Relaxed structures from a DFT study of an O vacancy near the interface of HfO2/SiO2 on Si(001)

They can include metastable forms and reference structures, such as a clean host or a free molecule. Learned potentials proposed many of the starting structures, and made any amorphous part.

A reaction's end (H6Hf33O129Si122), relaxed in r2SCAN:
290
Lattice="10.8885 0 0 0 10.8885 0 1.0762 -0.3654 37.9438" pbc="T T T"
O 2.885 2.729 0.138
O 8.342 8.113 0.174
Si 9.497 9.258 0.243
Si 4.069 3.85 0.283
Si 1.63 1.725 0.419
Si 2.03 7.035 0.37
Si 4.124 9.378 0.39
Si 7.238 6.958 0.471
Si 7.55 1.796 0.552
Si 9.215 3.58 0.585
Si 0.269 8.14 1.529
Si 2.86 0.044 1.6
Si 5.709 2.774 1.637
Si 8.519 0.016 1.694
Si 3.062 5.46 1.713
Si 5.661 8.188 1.707
Si 0.131 2.766 1.837
Si 8.341 5.382 1.783
Si 4.299 1.377 2.959
Si 9.808 6.796 2.984
Si 1.554 9.531 2.98
Si 7.056 9.573 3.016
Si 6.952 4.105 3.14
Si 1.584 4.162 3.054
Si 4.371 6.811 3.11
Si 9.809 1.299 3.175
Si 8.422 8.172 4.346
Si 5.654 0.027 4.361
Si 2.95 2.741 4.354
Si 8.372 2.709 4.42
Si 0.237 5.494 4.424
Si 2.936 8.194 4.366
Si 5.669 5.472 4.513
Si 0.28 10.842 4.472
Si 4.303 9.551 5.742
Si 1.624 1.38 5.767
Si 6.999 1.37 5.759
Si 4.267 4.091 5.777
Si 9.75 4.099 5.755
Si 7.075 6.845 5.783
Si 1.587 6.855 5.762
Si 9.751 9.509 5.77
Si 2.967 0.028 7.137
Si 8.378 0.007 7.09
Si 0.23 2.737 7.11
Si 5.649 2.738 7.112
Si 2.927 5.483 7.112
Si 8.407 5.459 7.141
Si 0.219 8.171 7.138
Si 5.677 8.199 7.116
Si 4.325 1.393 8.5
Si 9.726 1.376 8.454
Si 1.573 4.131 8.465
Si 7.003 4.098 8.47
Si 4.304 6.825 8.473
Si 9.753 6.824 8.512
Si 1.58 9.543 8.475
Si 7.04 9.56 8.479
Si 5.702 0.035 9.841
Si 11.064 -0.008 9.806
Si 8.347 2.724 9.822
Si 2.964 2.803 9.809
Si 5.656 5.463 9.842
Si 2.958 8.199 9.836
Si 11.109 5.462 9.855
Si 8.373 8.191 9.856
Si 1.568 1.401 11.042
Si 9.677 4.115 11.154
Si 1.587 6.842 11.194
Si 6.99 6.839 11.207
Si 4.363 9.554 11.179
Si 9.708 9.553 11.245
Si 7.025 1.375 11.259
Si 4.318 4.127 11.251
Si 2.981 0.118 12.373
Si 11.045 2.681 12.376
Si 5.677 2.748 12.63
Si 2.964 5.54 12.583
Si 8.349 5.492 12.554
Si 5.676 8.196 12.627
Si 11.11 8.192 12.56
Si 8.322 -0.024 12.668
Si 1.497 4.071 13.651
Si 1.677 9.637 13.702
Si 4.274 1.351 13.919
Si 9.773 1.359 13.873
Si 9.729 6.849 13.932
Si 7.018 4.142 13.989
Si 4.242 6.933 14.052
Si 6.997 9.508 14.145
Si 2.589 2.565 15.012
Si 0.544 0.221 15.09
Si 10.926 5.199 15.053
Si 8.717 2.985 15.158
Si 3.271 8.817 15.202
Si 5.09 10.436 15.225
Si 5.854 5.763 15.29
Si 8.226 7.874 15.466
O 1.553 1.421 15.568
O 9.834 4.096 15.653
O 7.045 6.785 15.737
H 0.828 5.814 16.143
O 2.973 3.487 16.3
O 8.149 2.192 16.469
O 11.119 10.245 16.452
H 5.364 -0.029 16.629
O 5.174 5.345 16.707
O 2.47 8.735 16.665
O 8.851 8.111 16.977
Si 1.205 9.404 17.46
O 6.407 3.406 17.944
Si 2.534 3.472 17.858
Si 7.856 2.671 17.989
O 9.983 5.936 18.024
O 1.034 4.084 18.068
Si 5.316 4.585 18.114
O 11.205 8.246 18.147
Si 9.763 7.526 18.198
O 2.563 1.936 18.312
O 9.176 3.508 18.439
O 3.796 4.216 18.59
O 1.754 10.358 18.631
Si 10.449 4.51 18.659
O 7.614 1.425 18.953
O 5.984 5.513 19.269
Si 1.957 0.894 19.366
O 9.068 7.79 19.667
O 11.412 1.542 19.857
O 6.84 10.036 19.952
O 10.627 4.659 20.249
Si 7.636 0.536 20.294
O 9.224 0.3 20.612
O 2.96 0.722 20.606
Si 6.33 5.145 20.814
Si 10.508 1.11 21.134
O 7.737 4.453 21.191
Hf 6.049 8.733 21.176
Si 9.203 7.961 21.277
O 5.126 4.178 21.366
O 6.291 6.607 21.521
O 7.035 1.232 21.609
O 3.158 5.876 21.597
O 10.228 9.016 21.795
Hf 9.678 4.411 21.906
O 4.155 8.309 21.882
O 7.816 8.443 22.049
O 0.65 0.273 22.065
O 10.057 2.36 22.135
Si 3.754 4.474 22.138
O 9.314 6.525 22.07
O 1.552 7.883 22.108
O 2.673 3.282 22.15
Si 2.979 7.291 22.34
Hf 2.689 1.124 22.519
O 5.725 10.065 22.552
H 6.661 2.939 22.659
H 6.04 3.076 23.072
O 11.243 4.896 23.16
Hf 0.687 9.365 23.154
Hf 7.557 6.629 23.34
O 4.44 1.392 23.409
O 2.655 10.124 23.42
Hf 6.343 0.933 23.481
O 1.366 1.949 23.823
O 3.808 4.718 23.779
O 6.381 5.083 23.881
O 8.805 4.834 23.974
O 3.309 7.319 24.025
Hf 4.478 9.211 23.976
O 5.877 7.632 24.144
O 8.265 2.005 24.168
Hf 1.828 3.909 24.184
Hf 10.28 1.742 24.407
O 10.502 10.635 24.608
O 11.394 7.923 24.66
Hf 10.421 6.038 24.761
O 8.719 7.389 24.795
O 5.988 10.308 24.943
Hf 7.321 3.646 25.028
Hf 4.956 6.005 25.03
O 6.127 1.942 25.401
O 11.01 3.345 25.43
O 1.44 5.667 25.425
O 2.761 3.243 25.848
O 3.537 9.222 25.873
Hf 2.105 7.532 25.967
O 5.438 4.263 26.118
O 6.716 6.262 26.399
O 8.505 9.626 26.442
Hf 4.472 2.426 26.525
O 1.211 0.74 26.555
O 3.765 6.418 26.599
O 9.732 1.435 26.663
O 9.817 6.009 26.662
Hf 10.386 10.371 26.678
Hf 8.281 7.518 26.798
Hf 6.683 10.512 26.787
O 7.939 3.697 26.907
O 1.142 9.147 26.952
Hf 2.867 -0.24 27.151
Hf 1.214 2.673 27.157
O 4.86 0.51 27.438
O 6.443 8.722 27.633
Hf 6.507 4.853 27.939
O 7.379 0.989 28.139
O 1.775 6.992 28.07
O 10.469 3.839 28.22
O 9.825 7.936 28.155
Hf 8.948 2.444 28.254
O 5.109 3.167 28.321
O 2.455 3.909 28.309
Hf 3.232 5.73 28.524
O 8.029 6.042 28.609
Hf 9.975 5.782 28.775
O 10.543 10.449 28.802
O 5.212 6.255 28.918
Hf 11.546 8.549 28.994
O 2.647 9.773 28.987
O 1.118 1.845 29.286
Hf 5.822 1.567 29.375
O 7.39 3.343 29.411
Hf 5.823 8.198 29.471
O 5.526 10.368 29.838
O 3.857 1.408 29.954
Hf 2.539 2.965 30.147
O 11.069 6.888 30.144
O 9.371 1.859 30.202
O 2.978 5.156 30.405
O 7.452 8.108 30.424
Hf 10.942 0.525 30.552
Hf 3.639 10.307 30.591
O 9.606 4.616 30.75
O 4.371 8.362 30.867
O 11.649 9.35 30.897
O 5.932 2.451 31.282
Hf 8.022 3.23 31.372
O 2.022 0.779 31.611
O 1.152 3.621 31.574
Si 10.678 4.423 31.933
O 3.592 3.359 32.039
Si 7.778 8.347 31.988
O 7.119 4.903 32.056
Hf 11.191 7.8 32.147
O 9.983 0.154 32.29
O 2.422 7.186 32.305
O 9.204 7.725 32.288
O 7.592 9.913 32.309
Si 4.897 2.567 32.538
Hf 2.575 5.148 32.465
O 7.883 1.681 32.595
O 11.323 5.727 32.617
O 3.289 9.803 32.725
O 6.525 7.569 32.786
Si 8.505 0.238 32.919
O 4.305 1.1 32.938
O 4.769 5.903 32.945
Si 2.796 0.443 33.019
O 9.862 3.519 33.044
Hf 4.099 7.902 32.99
Si 6.422 5.897 33.09
O 5.485 3.308 33.864
O 11.23 8.697 33.923
O 1.964 0.739 34.332
O 2.499 5.158 34.432
O 8.318 0.059 34.539
O 7.235 5.794 34.498
Si 10.041 3.409 34.711
O 3.468 7.573 34.839
O 11.56 2.856 35.074
O 8.829 2.503 35.242
O 9.695 4.893 35.238
O 9.297 7.443 35.245
O 3.529 2.508 35.336
Si 5.154 2.779 35.387
Si 2.478 6.411 35.449
Si 10.794 8.116 35.354
O 6.244 1.555 35.522
Si 1.999 1.925 35.452
Si 8.537 6.028 35.458
Si 7.858 1.231 35.551
O 11.86 6.952 35.713
O 5.474 3.793 36.622
O 10.85 9.202 36.592
O 1.898 1.24 36.915
O 2.887 5.854 36.92
O 8.204 0.772 37.05
O 7.919 5.952 36.959
H 5.838 9.586 37.117
H 10.77 3.643 37.199
O 4.112 7.878 37.863

A reaction's end (H6Hf33O129Si122), relaxed in r2SCAN:
290
Lattice="10.8885 0 0 0 10.8885 0 1.0762 -0.3654 37.9438" pbc="T T T"
O 2.879 2.729 0.114
O 8.343 8.113 0.175
Si 9.489 9.267 0.246
Si 4.058 3.855 0.263
Si 1.621 1.725 0.387
Si 2.034 7.046 0.357
Si 4.133 9.385 0.394
Si 7.537 1.795 0.547
Si 7.231 6.966 0.474
Si 9.209 3.577 0.578
Si 0.271 8.146 1.522
Si 2.856 0.051 1.59
Si 5.701 2.782 1.629
Si 8.513 0.02 1.696
Si 3.058 5.462 1.702
Si 5.662 8.193 1.718
Si 0.131 2.762 1.822
Si 8.34 5.383 1.776
Si 4.298 1.38 2.954
Si 1.586 4.157 3.047
Si 9.813 6.796 2.978
Si 1.558 9.534 2.977
Si 7.06 9.573 3.025
Si 6.953 4.105 3.137
Si 4.37 6.806 3.109
Si 9.813 1.299 3.172
Si 8.43 8.169 4.349
Si 5.656 0.03 4.363
Si 2.955 2.741 4.356
Si 8.377 2.71 4.42
Si 0.242 5.491 4.42
Si 2.939 8.193 4.367
Si 5.673 5.47 4.514
Si 0.284 10.841 4.473
Si 4.31 9.549 5.745
Si 1.632 1.377 5.77
Si 7.007 1.368 5.763
Si 4.276 4.086 5.783
Si 9.758 4.097 5.757
Si 7.084 6.842 5.787
Si 1.593 6.85 5.764
Si 9.76 9.504 5.776
Si 2.977 0.025 7.144
Si 8.386 0.004 7.097
Si 0.239 2.735 7.115
Si 5.662 2.736 7.121
Si 2.935 5.478 7.118
Si 8.418 5.456 7.147
Si 0.23 8.166 7.146
Si 5.687 8.198 7.121
Si 4.338 1.389 8.51
Si 9.74 1.369 8.461
Si 1.585 4.124 8.477
Si 7.022 4.091 8.484
Si 4.317 6.818 8.477
Si 9.767 6.817 8.524
Si 1.594 9.536 8.485
Si 7.05 9.556 8.49
Si 11.081 -0.01 9.816
Si 8.371 2.716 9.839
Si 2.979 2.796 9.824
Si 5.671 5.457 9.849
Si 2.974 8.188 9.845
Si 5.715 0.033 9.857
Si 11.121 5.454 9.873
Si 8.389 8.189 9.865
Si 1.587 1.391 11.063
Si 9.706 4.095 11.185
Si 1.608 6.83 11.21
Si 7.007 6.831 11.213
Si 4.373 9.546 11.191
Si 7.047 1.37 11.275
Si 4.337 4.12 11.264
Si 9.729 9.549 11.255
Si 2.986 0.097 12.399
Si 11.089 2.671 12.423
Si 5.696 2.742 12.647
Si 2.988 5.53 12.605
Si 8.358 5.476 12.561
Si 5.696 8.194 12.631
Si 11.134 8.188 12.57
Si 8.351 -0.026 12.684
Si 1.556 4.052 13.713
Si 1.684 9.623 13.749
Si 4.299 1.327 13.926
Si 9.805 1.345 13.911
Si 9.753 6.829 13.919
Si 7.023 4.145 14.015
Si 4.263 6.942 14.059
Si 7.024 9.497 14.148
Si 2.645 2.525 15.075
Si 10.959 5.2 15.064
Si 0.565 0.202 15.161
Si 8.744 2.994 15.159
Si 3.295 8.811 15.24
Si 5.122 10.423 15.238
Si 5.86 5.782 15.317
Si 8.26 7.857 15.448
O 1.585 1.399 15.612
O 9.861 4.103 15.662
O 7.077 6.779 15.758
H 0.859 5.832 16.146
O 3.084 3.323 16.421
O 8.177 2.215 16.478
H 5.4 -0.029 16.637
O 11.187 10.268 16.558
O 5.128 5.436 16.733
O 2.519 8.737 16.718
O 8.932 8.107 16.934
Si 1.277 9.409 17.551
O 6.489 3.575 17.889
Si 7.871 2.737 17.977
Si 2.604 3.395 17.967
O 10.05 5.918 17.974
O 1.082 3.999 18.061
Si 5.326 4.671 18.135
Si 9.81 7.508 18.171
O 11.246 8.249 18.204
O 9.235 3.481 18.476
O 2.667 1.922 18.605
O 3.839 4.229 18.642
Si 10.513 4.5 18.634
O 1.879 10.323 18.738
O 7.471 1.495 18.902
O 5.954 5.589 19.315
Si 2.022 0.818 19.58
O 9.029 7.743 19.603
O 11.432 1.399 19.97
O 6.689 10.103 19.958
Si 7.561 0.569 20.203
O 10.726 4.732 20.21
O 9.149 0.284 20.427
Si 6.379 5.203 20.836
O 2.853 0.608 20.936
Si 10.358 1.089 21.115
O 7.828 4.558 21.1
Si 9.25 8.001 21.192
Hf 6.043 8.78 21.254
O 5.26 4.188 21.462
O 6.366 6.689 21.525
O 10.406 8.986 21.537
O 7.126 1.296 21.576
O 3.311 5.899 21.604
Hf 9.73 4.505 21.835
O 4.166 8.368 21.893
O 9.927 2.439 21.992
O 7.907 8.561 22.011
O 2.779 3.279 22.128
O 9.367 6.607 22.069
Si 3.844 4.476 22.166
O 1.567 7.762 22.151
O 10.984 0.318 22.397
Si 3.044 7.296 22.362
H 4.886 1.457 22.683
O 5.735 10.1 22.688
Hf 3.004 1.125 22.858
Hf 0.673 9.272 23.125
O 11.294 4.836 23.166
Hf 7.607 6.739 23.335
O 2.567 9.999 23.337
Hf 6.612 0.911 23.42
O 1.432 1.925 23.756
O 3.811 4.787 23.815
O 6.414 5.16 23.773
O 8.827 4.925 23.911
O 3.376 7.346 24.046
Hf 10.349 1.584 24.056
H 3.622 2.56 24.075
Hf 4.463 9.313 24.123
O 8.331 1.957 24.215
Hf 1.885 3.852 24.198
O 5.933 7.745 24.153
O 5.934 2.415 24.497
O 11.458 7.859 24.648
Hf 10.454 6.035 24.734
O 8.792 7.498 24.785
O 10.56 10.606 24.762
Hf 7.405 3.756 24.927
O 3.737 0.473 24.975
Hf 5.029 6.045 24.985
O 6.211 10.5 25.124
O 10.923 3.174 25.316
O 1.415 5.566 25.464
Hf 4.381 2.405 25.792
O 5.495 4.187 26.042
Hf 2.158 7.398 25.995
O 3.749 8.893 26.043
O 2.59 3.18 26.05
O 6.816 6.194 26.252
O 3.775 6.174 26.537
O 9.794 5.955 26.611
O 8.511 9.748 26.675
O 1.41 0.825 26.793
Hf 8.326 7.551 26.771
Hf 10.444 10.404 26.791
O 7.863 3.615 26.862
O 1.259 9.161 26.853
Hf 2.982 10.56 26.873
O 9.894 1.441 27.024
Hf 6.624 10.417 27.039
Hf 0.852 2.749 27.18
O 4.669 0.962 27.304
O 6.499 8.501 27.543
Hf 6.486 4.895 27.848
O 9.983 7.92 28.017
O 7.202 1.127 28.125
O 1.925 6.943 28.077
O 10.293 3.893 28.22
Hf 8.814 2.468 28.336
O 4.818 3.619 28.398
O 2.119 3.844 28.407
Hf 3.304 5.476 28.472
O 8.009 6.139 28.544
Hf 9.938 5.845 28.763
O 2.681 9.791 28.843
O 5.206 6.262 28.873
O 10.584 10.334 28.879
Hf 11.693 8.521 28.976
Hf 5.583 1.958 29.153
O 5.402 10.261 29.316
O 0.93 1.85 29.357
O 7.245 3.462 29.381
Hf 5.811 8.136 29.411
O 3.79 1.449 29.91
O 11.055 6.935 30.125
O 9.234 1.867 30.244
Hf 2.37 2.932 30.221
O 2.973 5.112 30.393
O 7.438 8.166 30.39
Hf 3.666 10.3 30.426
Hf 10.894 0.482 30.581
O 9.534 4.66 30.745
O 4.437 8.429 30.863
O 0.896 9.361 30.89
O 5.852 2.505 31.218
Hf 7.926 3.236 31.375
O 1.96 0.866 31.574
O 1.066 3.693 31.625
Si 10.583 4.497 31.953
Si 7.731 8.405 31.959
O 3.503 3.356 32.083
O 7.082 4.931 32.059
Hf 11.176 7.859 32.143
O 9.879 0.117 32.282
O 2.409 7.21 32.252
O 9.187 7.856 32.257
O 7.46 9.964 32.283
Hf 2.528 5.179 32.446
Si 4.848 2.589 32.509
O 7.794 1.716 32.628
O 11.249 5.802 32.621
O 3.247 9.831 32.619
O 6.511 7.595 32.767
Si 8.402 0.256 32.915
Si 2.78 0.465 32.943
O 4.297 1.101 32.879
O 4.741 5.943 32.942
Hf 4.065 7.945 32.964
O 9.78 3.571 33.053
Si 6.392 5.933 33.09
O 5.462 3.314 33.835
O 11.232 8.714 33.932
O 1.967 0.752 34.278
O 2.458 5.2 34.411
O 8.251 0.057 34.534
O 7.213 5.825 34.495
Si 10.003 3.418 34.713
O 3.424 7.62 34.812
O 11.528 2.853 35.042
O 8.807 2.494 35.246
O 9.283 7.454 35.234
O 3.503 2.531 35.307
O 9.662 4.897 35.263
Si 1.98 1.927 35.41
Si 5.126 2.797 35.364
Si 2.457 6.446 35.437
Si 10.777 8.133 35.358
O 6.21 1.57 35.519
Si 8.513 6.046 35.46
Si 7.82 1.235 35.553
O 11.84 6.972 35.734
O 5.451 3.811 36.601
O 10.826 9.223 36.593
O 1.89 1.242 36.878
O 2.895 5.881 36.897
O 8.171 0.771 37.05
O 7.892 5.98 36.96
H 5.858 9.589 37.126
H 10.769 3.634 37.191
O 4.125 7.886 37.861

A reaction's end (H6Hf33O129Si122), relaxed in r2SCAN:
290
Lattice="10.8885 0 0 0 10.8885 0 1.0762 -0.3654 37.9438" pbc="T T T"
O 2.886 2.728 0.138
O 8.343 8.113 0.175
Si 9.497 9.258 0.243
Si 4.069 3.849 0.284
Si 1.631 1.724 0.419
Si 2.03 7.035 0.37
Si 4.124 9.377 0.39
Si 7.239 6.957 0.471
Si 7.551 1.795 0.553
Si 9.216 3.579 0.586
Si 0.27 8.14 1.529
Si 2.861 0.043 1.6
Si 5.709 2.773 1.637
Si 8.52 0.015 1.694
Si 3.063 5.46 1.713
Si 5.662 8.187 1.707
Si 0.132 2.766 1.837
Si 8.341 5.382 1.784
Si 4.3 1.377 2.959
Si 9.809 6.796 2.984
Si 1.554 9.53 2.981
Si 7.057 9.572 3.016
Si 6.953 4.104 3.14
Si 1.585 4.161 3.055
Si 4.372 6.81 3.11
Si 9.809 1.298 3.175
Si 8.423 8.171 4.346
Si 5.655 0.026 4.361
Si 2.951 2.741 4.355
Si 8.372 2.709 4.421
Si 0.238 5.493 4.425
Si 2.937 8.193 4.366
Si 5.67 5.471 4.513
Si 0.281 10.841 4.472
Si 4.304 9.55 5.743
Si 1.625 1.38 5.767
Si 6.999 1.369 5.76
Si 4.268 4.09 5.777
Si 9.751 4.098 5.755
Si 7.076 6.845 5.784
Si 1.588 6.855 5.762
Si 9.751 9.508 5.771
Si 2.967 0.027 7.137
Si 8.379 0.007 7.091
Si 0.23 2.737 7.11
Si 5.649 2.738 7.112
Si 2.928 5.483 7.112
Si 8.408 5.459 7.141
Si 0.22 8.171 7.138
Si 5.677 8.199 7.116
Si 4.325 1.392 8.5
Si 9.727 1.376 8.455
Si 1.574 4.13 8.465
Si 7.003 4.098 8.471
Si 4.305 6.825 8.474
Si 9.754 6.824 8.512
Si 1.58 9.543 8.475
Si 7.041 9.559 8.479
Si 5.703 0.036 9.842
Si 11.065 -0.008 9.806
Si 8.348 2.724 9.823
Si 2.965 2.803 9.809
Si 5.657 5.462 9.842
Si 2.959 8.199 9.836
Si 11.109 5.462 9.855
Si 8.374 8.191 9.856
Si 1.569 1.401 11.042
Si 9.678 4.116 11.155
Si 1.588 6.842 11.195
Si 6.991 6.838 11.208
Si 4.364 9.554 11.179
Si 9.709 9.553 11.245
Si 7.026 1.375 11.259
Si 4.319 4.127 11.251
Si 2.982 0.118 12.373
Si 11.046 2.681 12.376
Si 5.678 2.748 12.631
Si 2.965 5.54 12.584
Si 8.349 5.491 12.556
Si 5.677 8.196 12.627
Si 11.111 8.192 12.56
Si 8.323 -0.024 12.668
Si 1.498 4.071 13.652
Si 1.678 9.637 13.701
Si 4.274 1.35 13.92
Si 9.774 1.359 13.873
Si 9.73 6.849 13.932
Si 7.018 4.141 13.992
Si 4.243 6.935 14.051
Si 6.997 9.509 14.146
Si 2.59 2.565 15.012
Si 0.544 0.221 15.09
Si 10.927 5.199 15.054
Si 8.719 2.983 15.159
Si 3.272 8.817 15.201
Si 5.09 10.437 15.226
Si 5.854 5.765 15.29
Si 8.227 7.875 15.466
O 1.553 1.42 15.569
O 9.835 4.096 15.653
O 7.046 6.786 15.736
H 0.828 5.813 16.144
O 2.974 3.486 16.301
O 8.155 2.188 16.47
O 11.119 10.244 16.451
H 5.364 -0.027 16.63
O 5.17 5.353 16.707
O 2.471 8.734 16.665
O 8.852 8.112 16.977
Si 1.206 9.403 17.459
O 6.412 3.414 17.931
Si 2.536 3.472 17.859
Si 7.857 2.673 17.988
O 9.983 5.936 18.025
O 1.036 4.086 18.069
Si 5.317 4.588 18.111
O 11.206 8.246 18.146
Si 9.763 7.526 18.198
O 2.565 1.937 18.315
O 9.179 3.507 18.44
O 3.799 4.216 18.589
O 1.756 10.359 18.628
Si 10.451 4.51 18.66
O 7.605 1.431 18.955
O 5.987 5.512 19.269
Si 1.958 0.893 19.366
O 9.068 7.792 19.666
O 11.413 1.541 19.856
O 6.838 10.038 19.952
O 10.628 4.66 20.249
Si 7.634 0.538 20.293
O 9.223 0.303 20.608
O 2.96 0.72 20.607
Si 6.33 5.145 20.814
Si 10.507 1.11 21.133
O 7.737 4.453 21.192
Hf 6.048 8.734 21.176
Si 9.202 7.963 21.277
O 5.126 4.178 21.366
O 6.29 6.607 21.52
O 7.035 1.232 21.61
O 3.156 5.875 21.597
O 10.226 9.018 21.796
Hf 9.678 4.412 21.906
O 4.154 8.309 21.882
O 7.814 8.444 22.048
O 0.649 0.274 22.065
O 10.056 2.361 22.133
O 2.673 3.282 22.15
Si 3.753 4.474 22.138
O 9.313 6.526 22.069
O 1.551 7.883 22.107
Si 2.977 7.291 22.34
Hf 2.688 1.124 22.519
O 5.722 10.066 22.551
H 6.657 2.939 22.658
H 6.037 3.076 23.072
O 11.243 4.897 23.16
Hf 0.686 9.365 23.154
Hf 7.557 6.629 23.339
O 4.438 1.392 23.412
O 2.654 10.125 23.42
Hf 6.341 0.934 23.482
O 1.365 1.95 23.823
O 3.808 4.719 23.779
O 6.381 5.083 23.881
O 8.805 4.834 23.974
O 3.308 7.319 24.025
Hf 4.477 9.21 23.975
O 5.877 7.632 24.143
O 8.265 2.005 24.167
Hf 1.827 3.909 24.184
Hf 10.279 1.743 24.407
O 10.501 10.636 24.608
O 11.393 7.922 24.66
Hf 10.42 6.038 24.762
O 8.718 7.389 24.795
O 5.987 10.308 24.942
Hf 7.321 3.646 25.028
Hf 4.955 6.005 25.029
O 6.128 1.941 25.402
O 11.009 3.345 25.429
O 1.439 5.667 25.426
O 2.76 3.243 25.848
O 3.536 9.223 25.873
Hf 2.105 7.532 25.966
O 5.437 4.263 26.117
O 6.715 6.262 26.399
O 8.505 9.627 26.442
Hf 4.472 2.426 26.525
O 1.21 0.74 26.555
O 3.764 6.418 26.598
O 9.731 1.435 26.663
O 9.816 6.009 26.663
Hf 10.386 10.372 26.677
Hf 8.28 7.518 26.797
Hf 6.682 10.513 26.786
O 7.939 3.698 26.907
O 1.141 9.147 26.951
Hf 2.866 -0.24 27.152
Hf 1.214 2.673 27.157
O 4.859 0.509 27.437
O 6.442 8.723 27.632
Hf 6.506 4.853 27.939
O 7.378 0.99 28.138
O 1.776 6.993 28.07
O 10.468 3.839 28.219
O 9.824 7.936 28.155
Hf 8.947 2.445 28.254
O 5.107 3.168 28.322
O 2.453 3.91 28.309
Hf 3.231 5.731 28.524
O 8.028 6.042 28.61
Hf 9.974 5.782 28.775
O 10.542 10.449 28.802
O 5.211 6.255 28.917
Hf 11.545 8.55 28.993
O 2.645 9.774 28.987
O 1.118 1.846 29.286
Hf 5.822 1.567 29.375
O 7.389 3.343 29.411
Hf 5.824 8.199 29.47
O 5.526 10.369 29.838
O 3.856 1.408 29.954
Hf 2.539 2.965 30.146
O 11.069 6.888 30.143
O 9.37 1.859 30.201
O 2.979 5.156 30.405
O 7.452 8.11 30.424
Hf 10.941 0.525 30.552
Hf 3.638 10.307 30.591
O 9.605 4.615 30.75
O 4.371 8.361 30.866
O 11.647 9.35 30.897
O 5.932 2.45 31.283
Hf 8.022 3.229 31.372
O 2.021 0.778 31.611
O 1.152 3.621 31.573
Si 10.677 4.422 31.933
O 3.592 3.358 32.038
Si 7.778 8.347 31.989
O 7.119 4.902 32.057
Hf 11.19 7.799 32.147
O 9.983 0.154 32.29
O 2.422 7.185 32.304
O 9.203 7.723 32.288
O 7.593 9.912 32.311
Si 4.897 2.566 32.538
Hf 2.575 5.147 32.465
O 7.882 1.681 32.595
O 11.323 5.726 32.616
O 3.289 9.802 32.725
O 6.524 7.568 32.785
Si 8.505 0.238 32.92
O 4.304 1.099 32.938
O 4.769 5.902 32.945
Si 2.796 0.442 33.018
O 9.862 3.518 33.044
Hf 4.099 7.901 32.99
Si 6.422 5.897 33.09
O 5.484 3.307 33.864
O 11.229 8.697 33.922
O 1.964 0.739 34.331
O 2.498 5.157 34.431
O 8.319 0.06 34.54
O 7.235 5.795 34.499
Si 10.041 3.408 34.711
O 3.468 7.572 34.839
O 11.56 2.855 35.075
O 8.827 2.505 35.242
O 9.696 4.893 35.236
O 9.297 7.443 35.246
O 3.529 2.507 35.336
Si 5.154 2.778 35.387
Si 2.478 6.411 35.449
Si 10.794 8.116 35.354
O 6.244 1.554 35.522
Si 1.999 1.924 35.452
Si 8.537 6.027 35.458
Si 7.859 1.232 35.551
O 11.86 6.951 35.712
O 5.474 3.792 36.623
O 10.851 9.201 36.592
O 1.898 1.239 36.915
O 2.887 5.854 36.92
O 7.921 5.951 36.959
O 8.205 0.773 37.05
H 5.839 9.585 37.118
H 10.77 3.643 37.199
O 4.113 7.878 37.863
